Computed values

Formula & Space group & Case & Theory & Remark & Result \\
\hline
2×1-reconstructed (100) face of silicon with one hydrogen atom chemisorbed on every dimer atom & - & band of the bend of SiH bonded to three Si (2 modes per cell) at the reacting site before the step Si-H* + AlMe3 → Si-AlMe2* + CH4, A$_{cell}$ = 1.2 nm² & rev-vdW-DF2 & - & intensity-weighted band center in the harmonic approximation 592 cm⁻¹ \\
α-quartz SiO2 & P3221 & Zr on Si's site next to interstitial H, charge -1, C1 symmetry, local vibrational mode: the 3rd highest of 4, in a phonon gap & RPBE at r2SCAN's lattice & its lab check passed, but had no case like this & harmonic frequency calculated in the 72-atom host supercell with one k-point 972 cm⁻¹ \\